Calculated properties

[r2SCAN+rVV10] clean wurtzite ZnO(10-10), Mo atom (in MoO2; bonded to 2 O, and to 3 O of the surface) of the adsorbed product of the step MoO2Cl* → MoO2* + Cl* (earlier: MoO2Cl2 dissociates at its bond to Cl), coverage 0.75 per nm² (remark: the product may have lower forms): length of the Mo–O bond = 1.78 Å, minimum adsorbate–substrate bond length d(Mo–O) = 1.68 Å, longest Mo–O bond length to the surface = 2.21 Å, height h above the top non-H atom of the adsorbate-free slab = 1.4 Å
[r2SCAN] Mg segregant at the N-terminated Cu(111)/TiN(111) coincidence interface, one solute atom per 0.66 nm², matched at 4:3 surface cells, rotated by 30°, TiN strained by -2.4% and -2.4% (remark: this method missed its lab check; an idealized interface, with no sites tried inside the TiN; the two sides sheared, so it depends on the coverage): effect of solute on work of separation, per solute atom, Rice-Wang (positive = cohesion-enhancing, negative = embrittling), Cu-side fracture surface carrying the solute = 0.51 eV, ΔW_sep per unit area, solute staying with the Cu slab on separation = 0.12 J m-2